Simulation summary

TASK predicts that the oxygen vacancy with an added nitrogen atom near the interface of SiO2 deposited on the polar faces of Al0.25Ga0.75N (Al0.25Ga0.75N(0001) metal face/a-SiO2 interface 1, 1.0 Å into the SiO2) (remark: one site in one model; the same calculation in HSE06 missed its lab check) has a +2/+1 CTL relative to the Al0.25Ga0.75N VBM of 0.18 eV, a +1/0 CTL relative to the Al0.25Ga0.75N VBM of 0.57 eV and a 0/-1 CTL relative to the Al0.25Ga0.75N VBM of 2.27 eV. HSE06 ΔSCF on r2SCAN geometries gives a Ga atom (neighbours O at 1.80, 1.84, 1.84 and 1.89 Å; nearest metal Zn at 2.99 Å) in amorphous indium gallium zinc oxide with an atomic ratio of In:Ga:Zn = 2:1:2 (sample 6, generated by quenching, no defect introduced) (remark: not checked against measurements; a learned potential made the glass) a core-electron binding energy shift ΔCEBE of Ga 2p from the Ga mean in the defect-free film of 0.03 eV. RPBE//rev-vdW-DF2 predicts that SiH2I2 on Co/Si-terminated CoSi(100) with 8.5 preadsorbed Cl atoms/nm² (simulation cell of 1.17 nm² in the surface plane) (remark: a rough estimate, and no saddle) has an energy cost of forcing the molecule through the layer, with respect to the gas of 2.68 eV. r2SCAN on r2SCAN+rVV10 geometries gives a C atom (in C9H17N2Zr; bonded to H, 2 C and Zr; one of 5 alike) of the adsorbed product of the step O-H* + ZrCp(NMe2)3 → O-Zr(C5H5)(NMe2)2* + HNMe2 on a-HfO2 (6.7 OH/nm²) (coverage = 0.84/nm2) (remark: one small patch, and a learned potential made the glass; the product may have lower forms) a Bader atomic charge q(C) in the electronic ground state of -0.16 e, a final-state partial charge on C from Bader analysis, including the charge of the core hole of -1.25 e, a ΔN_Bader of the adsorbate (core-hole state minus ground state, overestimates charge transfer) of 0.15 and a full span of initial-state C 1s XPS shifts within the set of like atoms (highest − lowest) of 0.09 eV. DFT (r2SCAN) predicts that an O atom (bonded to 4 In; 3.96 Å from the defect) at interstitial H (charge +1; as a hydroxyl; nearest metals In at 2.5 Å, In at 2.6 Å, In at 2.7 Å, In at 2.7 Å and Ga at 3.2 Å) in amorphous In-Ga oxide (In:Ga = 2:1) (remark: such values missed their lab check; a learned potential made the glass) has an electric quadrupole coupling constant C_Q of the O-17 nucleus of -2.72 MHz and a η_Q of 0.69. r2SCAN+rVV10 predicts that a Cl atom (bonded to In; one of 3 alike) of intact adsorbed InCl3 on trimethylsilylated α-cristobalite SiO2(101) (2.4 OSiMe3/nm², 2.4 OH/nm²) (coverage = 0.61/nm2) (remark: one of several forms of this termination) has a Cl–In bond length of 2.32 angstrom and a height relative to the topmost heavy atom of the surface before adsorption of -0.2 angstrom. rev-vdW-DF2 predicts that a subsurface N interstitial at the Mo(321) stepped surface (weakest-bound of 6 N_ads per cell (10.8 nm⁻²) taken to its lowest-energy N_sub site ≤ 2.15 Å deep, the rest remaining N_ads) (remark: metastable, as a structure with another adatom moved lies lower) has a lowest of the three vibrational frequencies of N (host atoms fixed) of 442 cm⁻¹, a vibrational wavenumber of N in the frozen host (intermediate mode of three) of 514 cm⁻¹ and a N vib. freq. (fixed host, max. of 3 modes) of 727 cm⁻¹. rev-vdW-DF2 predicts that inward F diffusion at Cu(100) (the most weakly bound atom of an adsorbed layer of 5.1 F atoms/nm² (3 per cell), with the others left on the surface, from its most stable site on the surface to that 2.15 to 4.3 Å deep) (remark: not checked against measurements; a lower route may have been missed; the saddle leads to a state with another adatom moved) has an overall activation energy (no ZPE) of 3.11 eV, a zero-point energy correction to the barrier of 0 eV and a kinetic prefactor (300 °C) of 1.6e+12 s⁻¹. ωB97M-V/SMD//B3LYP-D4 predicts that the fifth transition state in the aqueous cleavage of the Si-P bond of SiF3-PH2 (a cluster model of phosphorus-doped silicon) by water (3 further explicit waters, in pure water, associative path; at this point: Si-P breaks and H transfer) has a Si-P Wiberg bond order (bond to the leaving group) of 0.23, an IAO atomic charge at the Si centre of 1.95 e and a leaving P atom charge (IAO) of 0.14 e. binary-encounter-Bethe (BEB) theory on G0W0 levels//ωB97X-D3(BJ) gives gaseous HfCl4(AsH3) (name: (arsine)tetrachlorohafnium) (remark: not checked against measurements) a σ_max (total electron-impact ionization) of 22.9 Å² and an E(σ_max) for electron-impact ionization of 66 eV. rev-vdW-DF2 gives the SiI3N(C(CH3)(NCH3))(CH3)* → SiI2N(C(CH3)(NCH3))(CH3)* + I* step on NiSi(010) (Ni/Si termination, axes b < a < c) a d_TS(Si-I), breaking bond of 2.69 angstrom, an absolute value of the transition-state imaginary frequency, frozen slab of 64 cm⁻¹, a total net Bader charge of the adsorbed species in the TS geometry of -1.24 e and a zero-point energy contribution to the forward activation barrier of -0.03 eV. PBEsol on r2SCAN geometries predicts that V migration by the vacancy mechanism in Mo2C in Pbcn (on Mo's site, paired with a vacancy of Mo, axes a < c < b, rich limits set by the pure elements or spontaneous vacancies, ignoring other compounds) (remark: the same calculation in r2SCAN missed its lab check; a structure wasn't relaxed in its final electronic state; diffusion in real samples may be far faster) has an activation energy of diffusion with equilibrium vacancies, Mo-rich of 5.60 eV and an activation energy of diffusion with equilibrium vacancies, C-rich of 5.30 eV. DD-PBE0 on HSE06 geometries predicts that La on Al's site next to a vacancy of O in α-Al2O3 in R-3c (charge +1, spin 1/2, about C1 symmetry, nucleus: La with 10 O at 2.15 to 3.00 Å, part of the defect, 2.99 Å from the atom with the most spin) has a local spin population from Voronoi analysis of 0.221 electrons. LAK ΔSCF on r2SCAN geometries predicts that a Zn atom (neighbours O at 1.95, 1.98 and 2.02 Å; H at 1.76 Å; nearest metal Zn at 2.90 Å; 1.76 Å from the defect) at an O vacancy holding two H (charge +2; as one H on metal and a hydroxyl; the missing O was bonded to 4 Zn; nearest metals Zn at 1.9 Å, Zn at 1.9 Å, Zn at 2.1 Å, Zn at 3.2 Å and Zn at 3.4 Å) in amorphous In-Zn mixed oxide with a molar In-to-Zn ratio of 1:3 (remark: not checked against measurements; a learned potential made the glass; without the cell's charged background, about 0.2 eV higher per unit of positive charge) has a core-electron binding energy shift ΔCEBE of Zn 2p from the Zn mean in the defect-free film of 0.71 eV. ωB97M-V/SMD//B3LYP-D4 with no outer waters predicts that [Ta(C2O4)2(OH)2(H2O)]⁻ in aqueous solution (pentagonal bipyramidal, singlet, ligand bound by 4 carboxyl O; ligand, in any protonation state: oxalate) has a q_IAO(Ta) of 2.01 e, a mean intrinsic atomic orbital charge per oxalate ligand of -1.26 e, a mean IAO partial charge on the OH ligands of -0.35 e, an IAO charge on the water ligand of 0.21 e and an IAO charge on the most positive H of 0.443 e. HSE06 on r2SCAN geometries predicts that the Ag interstitial defect in hydrogenated amorphous silicon nitride with excess Si (SiN:H, 13 at.% H) (Fermi level in the centre of the gap) (remark: not checked against measurements; the glass is a bond-switching model; no lower charge was tried) has a thermodynamically stable charge state of -1 e. r2SCAN+rVV10 gives sphalerite-type ZnO with La occupying 12.5% of the cation sublattice and compensating vacancies occupying 6.25% of it (fully relaxed, single Zn39La6O48 SQS) (remark: not checked against measurements) an a-axis lattice constant of 4.598 angstrom. r2SCAN on r2SCAN+rVV10 geometries predicts that a free-standing (0001) film of 6 cation layers cut from wurtzite (P63mc) ZnO (2×2 cell, with 1 × (NH2⁻ added on the positive face and H⁺ added on the negative face) per 36 Å² cell) (remark: not checked against measurements; unsure, as the film's gap is nearly or fully closed in r2SCAN+rVV10; includes the effect of the field from its faces' net charge; the bare film is only metastable) has a ΔE per surface charge pair added by NH3 uptake, vs. the bare slab (negative if favorable) of -3.375 eV. r2SCAN+rVV10 predicts that the band of the C-C stretch of CH bonded to two C and Co (mixed with the bend of CH bonded to two C and Co; the higher in wavenumber of 2 such; 2 modes per cell) at the reacting site after the step CoCp(CO)2 → Co(C5H5)(CO)* + CO* on bare iridium (111) substrate (lateral cell size 1.0 nm²) (remark: such values missed their lab check in r2SCAN+rVV10; the product may have lower forms) has a min. harmonic freq. in the band of 1369 cm⁻¹ and a harmonic wavenumber of the highest mode in the band of 1375 cm⁻¹. DFT (r2SCAN) predicts that B on N's site next to Mg on B's site in h-BN in P63/mmc (at the measured lattice, charge +1, atom: B with 2 N at 1.45 to 1.46 Å, 1.5 Å from the defect) (remark: the vacancy's electrons may be shared out unevenly) has a ground-state q_Bader(B) of 1.19 e and a change in B Bader charge relative to the perfect crystal of -1.03 e. DFT (r2SCAN) predicts that a dangling bond of Si3≡Si• type near the Si(001)/SiO2 interface (model 3) (0.8 Å into the Si from interface 2, total charge 0, reaction: Si• + H2O → Si-OH + H) (remark: one path at one site in one model; the bonds that change differ from those named; the released atom ends up bonded, not free; an end point may not be fully relaxed; the path dips below its end; the reactants have a lower arrangement; the products have a lower arrangement; only H's modes are counted; not checked against measurements) has a ZPE correction to the forward barrier (H) of -0.206 eV, a forward-barrier shift from zero-point motion with deuterium of -0.146 eV, a change in reverse barrier height due to zero-point energy, H case of -0.068 eV, a ZPE correction to the reverse activation energy (D) of -0.048 eV, a ΔE_ZPE (reaction, H) of -0.138 eV and a zero-point energy contribution to ΔE of reaction, with deuterium of -0.097 eV. rev-vdW-DF2 predicts that a single Ta adatom on clean TaC(100) (remark: the same calculation in r2SCAN+rVV10 missed its lab check on barriers) has a ΔE_hop, easy direction of 0.307 eV. r2SCAN+rVV10 predicts that monoclinic (P21/c) ZrO2 with Mg on 6.25% of the cation sites and Mo on 6.25% of the cation sites (stress-free, one quasi-random Zr28Mg2Mo2O64 cell) has a ⟨ε^S⟩, static relative permittivity of 21.5, a lowest principal low-frequency permittivity at constant strain, electronic plus ionic of 17.0, a second-largest principal static permittivity at constant strain of 22.9 and a largest principal static relative permittivity ε^S of 24.5. G0W0@ωB97X-D3(BJ)//ωB97X-D3(BJ) gives gaseous HfCl3(OAc) (name: (acetato)trichlorohafnium) (remark: not checked against measurements) an IE of occupied level 7, numbered from the top with degenerate levels merged of 12.8 eV, an IE of occupied level 8, numbered from the top with degenerate levels merged of 13.0 eV, an IE of occupied level 9, numbered from the top with degenerate levels merged of 13.3 eV, an IE of occupied level 10, numbered from the top with degenerate levels merged of 13.9 eV, an IE of occupied level 11, numbered from the top with degenerate levels merged of 15.1 eV and an IE of occupied level 12, numbered from the top with degenerate levels merged of 15.6 eV.